First-principles data

loss of one H atom from adsorbed SiHI3 to the surface, forming SiI3* and H*, on Si-terminated CoSi2(111) / r2SCAN+rVV10//rev-vdW-DF2 (remark: the same calculation in rev-vdW-DF2 missed its lab check; the saddle is mainly another motion than the bond's breaking) / activation barrier from the adsorbed reactant 0.16 eV / energy of the transition state relative to the gas-phase reactant -0.50 eV
O vacancy with added SH near the a-Al2O3/a-InGaZnO4 interface, 0.2 Å into the amorphous InGaZnO4 from interface 1 / HISS (remark: one site in one model; a lower structure may be missing; the passivant doesn't stay bonded at the defect; not checked against measurements) / passivation reaction energy (negative if exothermic) exchanging atoms with orthorhombic S8 and H2 molecules (Fermi level at mid-gap of amorphous InGaZnO4) -1.19 eV / passivation reaction energy (negative if exothermic) from H2S, releasing 1/2 H2 (Fermi level at mid-gap of amorphous InGaZnO4) -0.70 eV
breakdown of CH2C(O)CHC(C)O already adsorbed on ruthenium (10-11) into CH2C(O)CHCO* and adsorbed C / harmonic transition-state theory on r2SCAN+rVV10//rev-vdW-DF2 (remark: the same calculation in rev-vdW-DF2 missed its lab check on barriers) / log10 of the forward rate constant in s⁻¹ (200 °C) -2.3 / log10 of the forward rate constant in s⁻¹ (300 °C) 0.6 / log10 of the forward rate constant in s⁻¹ (400 °C) 2.7 / log10 of the backward rate constant in s⁻¹ (300 °C, per site at unit coverages) -8.7
gas-phase DEA reaction RuCl3Br + e⁻ → RuCl3⁻ + Br / B2GP-PLYP-D3(BJ)//ωB97X-D3(BJ) (remark: not checked against measurements; a ground state's spin is unsure) / thermochemical threshold energy at 0 K -1.43 eV